compound; symmetry; case; theory; remark; E_form [eV per atom]
Ni₃GeTe₂; P6₃/mmc, hexagonal; -; r²SCAN+D3(BJ); -; -0.25
Li₂EuGeS₄; I4̄2m, tetragonal; -; optPBE-vdW; doubtful: it includes the strain energy of another functional's geometry; -1.38
NaScP₂S₆; Fdd2, orthorhombic; -; PET-OMat-S (machine-learned potential); -; -0.89
ordered PbSn₂Cd₀.₅Hg₀.₅Te₄; Fmmm, orthorhombic; -; DFT (LDA); doubtful: it includes the strain energy of another functional's geometry; -0.27
ordered Cd₀.₇₅Hg₀.₂₅Se; Amm2, orthorhombic; -; vdW-DF3-opt1; doubtful: it includes the strain energy of another functional's geometry; -0.48
In8P3Sb5; Cm; -; DFT-PBEsol; -; -0.08
ordered Hf₀.₅Zr₀.₂₅Ti₀.₂₅S₂; Pm, monoclinic; -; vdW-DF2; doubtful: it includes the strain energy of another functional's geometry; -1.75
Hf2Nb2Ti3C7; R-3m; -; SevenNet-0 (machine-learned potential); -; -0.82
ordered InP₀.₂₅As₀.₇₅; R3̄m, rhombohedral; -; hybrid DFT (HSE06); doubtful: it includes the strain energy of another functional's geometry; -0.06
BaHfSe₃; P1̄, triclinic; -; hybrid DFT (HSE06); -; -1.85
NbWS2Se2; C2/m; sheet, 1 layer; r²SCAN+SOC; doubtful: it includes the strain energy of another functional's geometry; -0.90
Sr₄BiP₂; I4̄2d, tetragonal; -; DFT-PBEsol; -; -0.97
Ru₄Ir₃RhCo₂; C2, monoclinic; -; PET-OMat-S (machine-learned potential); -; 0.05
Al₈C₂S₇O; Cm, monoclinic; -; MACE-MPA-0 (machine-learned potential); -; -0.90
B₃N₂P; I4̄m2, tetragonal; -; hybrid DFT (HSE06); doubtful: it includes the strain energy of another functional's geometry; -0.53
Sc4NiPt3Cu4Sn4; P-43m; -; DFT-PBEsol; -; -0.65
Y2ScN3; P-3m1; -; SOGGA; doubtful: it includes the strain energy of another functional's geometry; -1.88
CaAuIn; Pnma, orthorhombic; -; DFT (LDA); doubtful: it includes the strain energy of another functional's geometry; -0.73
La₂Au₄Ag₃; Fmmm, orthorhombic; -; r²SCAN+SOC; doubtful: it includes the strain energy of another functional's geometry; -0.54
Hf8C2N3; C2/m; -; PET-OMat-S (machine-learned potential); -; -1.14
Ti3Cu4Si2; P-62m; -; hybrid DFT (HSE06); doubtful: it includes the strain energy of another functional's geometry; -0.41
FeRu2B3; R32; -; RPA@r²SCAN; -; -0.19
YNbN2; P63/mmc; -; PET-OMat-S (machine-learned potential); -; -1.49
ordered Ta₁.₅Nb₁.₅Mo; R3̄m, rhombohedral; -; DFT-PBEsol; -; -0.05